Simulation summary

Task: estimate the HSE06 result for tetragonal BiBeNa (space group #129).
Answer: theoretical band gap Eg 0.83 eV

Q: What does PBEsol give for Ba2SrMoO6 (space group Fm-3m)?
A: The E_form is -2.72 eV atom⁻¹.